compound & symmetry & method & λ at the reflectance dip [nm] & dip reflectance [%] \\
\hline
Ir2CaSi2 & I4/mmm & DFT (r2SCAN) & 420 & 30 \\
AgCu2PdSc4 & R-3m & DFT (r2SCAN) & 480 & 26 \\
TmCuSn & P63/mmc & DFT (r2SCAN) & 440 & 34 \\
Sc4Zn3Sn & R-3m & DFT (r2SCAN) & 440 & 46 \\
Ga7ZnCa2 & P-4m2 & DFT (r2SCAN) & 740 & 51 \\
Al5Pd4Ir & P4/mmm & DFT (r2SCAN) & 480 & 25 \\
La2BiS & R-3m & r²SCAN+rVV10 & 720 & 27 \\
SnHg2Cs2Cl4 & I4/mmm & r²SCAN+rVV10 & 520 & 13 \\
GaIn4Ag3Sr2 & P-4m2 & DFT (r2SCAN) & 440 & 51 \\
AlGaAu & P4_2/mmc & DFT (r2SCAN) & 590 & 37 \\
NbGaS2 & P-6m2 & DFT (r2SCAN) & 410 & 37 \\
Ir2Sc4Si & R-3m & DFT (r2SCAN) & 440 & 39 \\
PtPd2Ba2 & Immm & DFT (r2SCAN) & 570 & 42 \\
Al3PdSr & Cmcm & DFT (r2SCAN) & 400 & 45 \\
Nb2Pd3Pt4 & C2/m & DFT (r2SCAN) & 580 & 56 \\
ZnIn3 & R-3m & DFT (r2SCAN) & 690 & 77 \\
CaZn3Al4 & P4/mmm & DFT (r2SCAN) & 700 & 46 \\
La3ScO & Pm-3m & r²SCAN+rVV10 & 740 & 64 \\
Cu4PdSr2Si3 & P-4m2 & DFT (r2SCAN) & 480 & 46 \\
Ga3YCa & Cmcm & DFT (r2SCAN) & 470 & 38 \\
AlPt2Mg3Y3 & P-62m & DFT (r2SCAN) & 410 & 48 \\
Sc2ZrInO & P4/mmm & DFT (r2SCAN) & 530 & 50 \\
Hf2PN & P6_3/mmc & DFT (r2SCAN) & 470 & 50 \\
Hf8C4N & R-3m & DFT (r2SCAN) & 420 & 36 \\